Simulation summary

Compound; Symmetry; Functional; Result
orthorhombic La₃Rh₂Ga₉; Immm; r2SCAN; "gallium 4s occupation number per atom 1.0; DOS-weighted average of E − E_F over occupied Ga 4s states -6.80 eV; gallium 4p occupation number per atom 2.0; DOS-weighted average of E − E_F over occupied Ga 4p states -3.16 eV"
monoclinic Fe₃Pd₆Pt; P2₁/m; r2SCAN; "iron 3d occupation number per atom 6.4; DOS-weighted average of E − E_F over occupied Fe 3d states -3.91 eV; palladium 4d occupation number per atom 9.3; DOS-weighted average of E − E_F over occupied Pd 4d states -3.13 eV; platinum 5d occupation number per atom 9.1; DOS-weighted average of E − E_F over occupied Pt 5d states -3.08 eV"
La2PtAu; Amm2; r2SCAN; "lanthanum 5d occupation number per atom 2.1; DOS-weighted average of E − E_F over occupied La 5d states -2.40 eV; lanthanum 4f occupation number per atom 0.2; DOS-weighted average of E − E_F over occupied La 4f states -2.34 eV; platinum 5d occupation number per atom 9.0; DOS-weighted average of E − E_F over occupied Pt 5d states -3.18 eV"
Ac2CuAlO6; P4/mmm; r2SCAN; "copper 3d occupation number per atom 8.9; VBM-referenced center of mass of the occupied Cu 3d partial DOS -3.74 eV; aluminum 3p occupation number per atom 0.6; VBM-referenced center of mass of the occupied Al 3p partial DOS -4.22 eV; actinium 6d occupation number per atom 1.0; VBM-referenced center of mass of the occupied Ac 6d partial DOS -2.99 eV"